DFT results

Ir3Fe [I4/mmm, #139]
functional: DFT-LDA
density of electronic states g(E) within roughly 0.2 eV on either side of the Fermi level: 1.236 states/eV per atom
average electron speed at the Fermi level: 3.671 10⁵ m/s
DOS spin polarization near EF: 2.27 %
largest local spin magnetic moment μ_spin: 2.113 μB

Ni7Ag [Fm-3m], on the lattice of Pd7Ag
functional: r2SCAN-L
remark: doubtful
density of electronic states g(E) within roughly 0.2 eV on either side of the Fermi level: 1.669 states/eV per atom

SnGaAl5 [P4/mmm, #123]
functional: HSE06 hybrid DFT
density of electronic states g(E) within roughly 0.2 eV on either side of the Fermi level: 0.331 states/eV per atom

ordered RuSi0.5Ge1.5 [P3m1, #156], with the lattice vectors of Sn2SiGe3
functional: PBEsol+SOC
remark: doubtful: a control may not isolate what it is meant to, or may not be quite as described
density of electronic states g(E) within roughly 0.2 eV on either side of the Fermi level: 0.620 states/eV per atom

TaAuZn2 [Fm-3m]
functional: SCAN+rVV10
density of electronic states g(E) within roughly 0.2 eV on either side of the Fermi level: 0.618 states/eV per atom
average electron speed at the Fermi level: 3.485 10⁵ m/s

ScLaSe2 [P4/mmm, #123], with the lattice vectors of YScSe2
functional: r2SCAN meta-GGA
density of electronic states g(E) within roughly 0.2 eV on either side of the Fermi level: 0.604 states/eV per atom
average electron speed at the Fermi level: 6.157 10⁵ m/s
direction-averaged ωp: 5.779 eV
Drude plasma frequency for light polarized in the basal plane: 5.792 eV
intraband plasma energy for polarisation parallel to the c axis: 5.751 eV
ρ0λ averaged over transport directions: 10.51 10⁻¹⁶ Ω m²

NbZrF6 [Fm-3m, #225]
functional: TPSS
remark: doubtful: a missing or small moment may come from starting with too little spin, or none
density of electronic states g(E) within roughly 0.2 eV on either side of the Fermi level: 1.134 states/eV per atom

Nb3B4 [Immm, #71], shear strain of +3% between the [010] and [001] directions
functional: DFT (PBEsol)
density of electronic states g(E) within roughly 0.2 eV on either side of the Fermi level: 0.295 states/eV per atom
E_strain: 7.015 meV per atom
shear stress component: 7.265 GPa

MnSe2 [P-3m1], on the lattice of MnS2
functional: BEEF-vdW
density of electronic states g(E) within roughly 0.2 eV on either side of the Fermi level: 0.480 states/eV per atom
average electron speed at the Fermi level: 3.393 10⁵ m/s
DOS spin polarization near EF: -26.77 %
largest local spin magnetic moment μ_spin: 2.761 μB
measured: unstrained MnSe2 (pyrite, Pa-3): ordered moment = 5 μB (for Mn)

Zn2MgMo [P4/mmm, #123], with the lattice vectors of MoAgZn2
functional: mBEEF
density of electronic states g(E) within roughly 0.2 eV on either side of the Fermi level: 0.457 states/eV per atom
average electron speed at the Fermi level: 5.650 10⁵ m/s

Cd3STe2 [C2, #5]
functional: DFT (PBEsol)
remark: doubtful: it relaxed to a cell whose proportions differ from the given one's by over 8%
density of electronic states g(E) within roughly 0.2 eV on either side of the Fermi level: 0.020 states/eV per atom

VPd [Pm-3m, #221]
functional: DFT (PBEsol)
density of electronic states g(E) within roughly 0.2 eV on either side of the Fermi level: 1.575 states/eV per atom
largest local spin magnetic moment μ_spin: 1.701 μB

TiMnCoSn [F-43m], +3% biaxial strain in the (001) plane
functional: r2SCAN-L
density of electronic states g(E) within roughly 0.2 eV on either side of the Fermi level: 0.211 states/eV per atom
average electron speed at the Fermi level: 1.452 10⁵ m/s
E_strain: 25.58 meV per atom
avg. in-plane stress (+ = tension): 9.525 GPa

W3Nb2Al [P4/mmm, #123]
functional: DFT (PBEsol)
density of electronic states g(E) within roughly 0.2 eV on either side of the Fermi level: 0.724 states/eV per atom
Hill-averaged shear modulus GH: 88.44 GPa
isotropic Young's modulus in the Voigt–Reuss–Hill (VRH) scheme: 235.4 GPa
single-crystal elastic constant C11: 334.0 GPa
single-crystal elastic constant C12: 185.0 GPa
single-crystal elastic constant C13: 159.4 GPa

MoRh2 [P63/mmc]
functional: r2SCAN meta-GGA
density of electronic states g(E) within roughly 0.2 eV on either side of the Fermi level: 0.969 states/eV per atom
direction-averaged ωp: 3.822 eV
Drude plasma frequency for light polarized in the basal plane: 3.882 eV
intraband plasma energy for polarisation parallel to the c axis: 3.697 eV
ρ0λ averaged over transport directions: 11.27 10⁻¹⁶ Ω m²
in-plane ρ0 × λ (⊥ c): 10.58 10⁻¹⁶ Ω m²

PtAuWV [Pmmm, #47]
functional: rev-vdW-DF2
density of electronic states g(E) within roughly 0.2 eV on either side of the Fermi level: 0.899 states/eV per atom
average electron speed at the Fermi level: 3.279 10⁵ m/s

FeB-type TiSi [Pnma, #62], biaxially strained by +0.5% in the (001) plane
functional: LAK
density of electronic states g(E) within roughly 0.2 eV on either side of the Fermi level: 0.269 states/eV per atom

SnIn [P4/mmm, #123], at p = 2 GPa
functional: optB88-vdW
density of electronic states g(E) within roughly 0.2 eV on either side of the Fermi level: 0.534 states/eV per atom
average electron speed at the Fermi level: 10.83 10⁵ m/s

Cd2SnSiBi4 [I-4]
functional: r2SCAN meta-GGA
density of electronic states g(E) within roughly 0.2 eV on either side of the Fermi level: 0.042 states/eV per atom

GaNi2Pd [P4/mmm, #123]
functional: DFT-LDA
density of electronic states g(E) within roughly 0.2 eV on either side of the Fermi level: 1.039 states/eV per atom
average electron speed at the Fermi level: 2.463 10⁵ m/s
DOS spin polarization near EF: -23.50 %
largest local spin magnetic moment μ_spin: 0.251 μB

Mn4BC [I422, #97]
functional: PBEsol+SOC
density of electronic states g(E) within roughly 0.2 eV on either side of the Fermi level: 1.134 states/eV per atom

PdPt [I4_1/amd, #141]
functional: DFT (PBEsol)
density of electronic states g(E) within roughly 0.2 eV on either side of the Fermi level: 1.912 states/eV per atom
average electron speed at the Fermi level: 2.904 10⁵ m/s
direction-averaged ωp: 6.602 eV
Drude plasma frequency for light polarized in the basal plane: 6.932 eV
intraband plasma energy for polarisation parallel to the c axis: 5.888 eV
ρ0λ averaged over transport directions: 4.438 10⁻¹⁶ Ω m²

AuYC2 [Amm2, #38], with the lattice vectors of YRhC2
functional: SCAN+rVV10
density of electronic states g(E) within roughly 0.2 eV on either side of the Fermi level: 0.221 states/eV per atom
average electron speed at the Fermi level: 5.484 10⁵ m/s

ZnCo3 [P-6m2, #187]
functional: optB86b-vdW
density of electronic states g(E) within roughly 0.2 eV on either side of the Fermi level: 1.027 states/eV per atom
average electron speed at the Fermi level: 2.545 10⁵ m/s
DOS spin polarization near EF: -55.46 %
largest local spin magnetic moment μ_spin: 1.532 μB